Q: What does r²SCAN give for InTaI6 (space group No. 148)?
A: The calculated lowest direct bandgap is 0.76 eV.

Q: What does r2SCANh give for Li2CaSiO4 (space group No. 121)?
A: The calculated lowest direct bandgap is 7.67 eV, the theoretical density is 2.99 g/cc and the E_hull (compound itself excluded from the hull) is -20 meV per atom.